LDA gives AlScSi₂O₇ in C2 a me* of 1.48 mₑ.
LDA predicts that BiAgRbCsCl₆ in F-43m has a me* of 0.35 mₑ.
GGA-PBEsol gives ZrHf₂GeO₈ in Cm (cell parameters taken from Hf₂TiGeO₈) a me* of 0.90 mₑ.
rev-vdW-DF2 predicts that MoWS₂Se₂ in Pm (under biaxial strain of +3% in the (001) plane) (remark: doubtful) has a me* of 0.57 mₑ.
SCAN predicts that ZrHfO₄ in Pmn2₁ (at a pressure of 20 GPa) has a me* of 0.68 mₑ.
r²SCAN predicts that CaCdMg₂S₄ in Cm has a me* of 0.28 mₑ.
SCAN predicts that ZrSiO₄ in P2/c (at a pressure of 8 GPa) has a me* of 1.57 mₑ.
r²SCAN predicts that Sn₂TiSi₃O₁₂ in P2 (under biaxial strain of -1% in the (100) plane) has a me* of 0.84 mₑ.
GGA-PBEsol gives α-BiB3O6 in C2 a me* of 0.95 mₑ.
PW91 predicts that rocksalt CaSe in Fm-3m has a me* of 0.41 mₑ.
optB88-vdW gives Al₅InP₆ in Pmm2 (cell parameters taken from InAl₅As₆) a me* of 0.28 mₑ.
GGA-PBEsol gives AlGaZnO₄ in Imma a me* of 0.29 mₑ.
GGA-PBE gives NbTaNa₂O₆ in Cm a me* of 0.48 mₑ.
GGA-PBE gives SnZnCdO₄ in Pmma a me* of 0.15 mₑ.
GGA-PBEsol predicts that NbTaSc₂O₈ in I-4 (under biaxial strain of -3% in the (001) plane) has a me* of 3.49 mₑ.
GGA-PBEsol gives a two-dimensional (2D) nanosheet of GaInSe₂ a me* of 0.16 mₑ.